First-principles data

[rev-vdW-DF2//r²SCAN+rVV10] iPrOH adsorbed on α-quartz SiO2(0001) with 9.7 geminal silanols per nm², coverage 0.70 per nm², intact (remark: the same calculation in r2SCAN+rVV10 missed its lab check): adsorption energy (negative if bound) = -0.71 eV
[HSE06 on r²SCAN geometries] low-density amorphous InGaZnO4 (5.24 g/cm³), O vacancy holding one H (charge 0; as H on metal; the missing O was bonded to 2 In and 1 Zn; nearest metals In at 1.8 Å, In at 1.9 Å, Zn at 2.2 Å, Zn at 2.5 Å and In at 3.5 Å) (remark: not checked against measurements; a learned potential made the glass; this form is never the stable one in HSE06): standard deviation of the whole ESR pattern from In, Ga and H hyperfine splittings = 297.2 mT, standard deviation of the whole ESR pattern from In, Ga and H hyperfine splittings (without the nucleus that adds most) = 65.4 mT, participation ratio of the spin (as a share of a cell of about 170 atoms) = 0.047
[PBEsol on rescaled r²SCAN geometries] Mo (Im-3m), unsupported 0.16-nm-thick nanosheet with (100) faces, made, 1 atomic layer (remark: not checked against measurements; the relaxation wasn't fully converged): excess energy over the bulk crystal (0 K) = 5.366 eV/atom, excess energy per nominal surface area (0 K) = 4.39 J/m²
[ωB97M-V//ωB97X-D3(BJ)] the gas-phase dissociative electron attachment e⁻ + SnCl(OMe) → Sn(OMe) + Cl⁻ (remark: not checked against measurements): thermochemical threshold energy at 0 K = 0.60 eV
[r²SCAN on HSE06 geometries] monoclinic HfO2 (P21/c), interstitial Fe, charge 0, spin 1, about C1 symmetry, nucleus: Hf with 7 O at 2.10 to 2.24 Å and 1 Fe at 2.73 Å, 2.73 Å from the atom with the most spin (remark: hardly checked against measurements for such a metal; the orbital term is left out, and may be large; the isotropic part lacks core polarization): isotropic ¹⁷⁷Hf hyperfine coupling a = -1.10 MHz, axial ¹⁷⁷Hf hyperfine coupling b (A∥ = a + 2b) = -1.56 MHz
[PBEsol] Sn_2 on Ru(0001)-(2×2)-O (0.25 ML, hcp sites), unreacted with the surface (remark: the same calculation in r2SCAN+rVV10 missed its lab check): energy of the heaped or upright form less the flat-lying form = 2.59 eV
[rev-vdW-DF2//r²SCAN+rVV10] a-Si3N4 with 4.3 NH2/nm² and 4.3 NH/nm², Mo(CO)6 adsorbed on a full inhibitor layer of 1,2,4-triazole (bound by triazole + NH2* → C2H2N3* + NH3; 3.4 per nm²), less one molecule per cell,, 1.16 nm² cell (remark: not checked against measurements; one patch of a glass that a learned potential made; the slab has a lower form): molecular adsorption energy (negative if bound) = -0.61 eV
[HSE06-D3//r²SCAN+rVV10] GaMe3 adsorbed on bare α-Al2O3(0001), coverage 0.73 per nm², intact (remark: not checked against measurements; at best metastable, as a reacted form is lower in r2SCAN+rVV10): adsorption energy (negative if bound) = -1.85 eV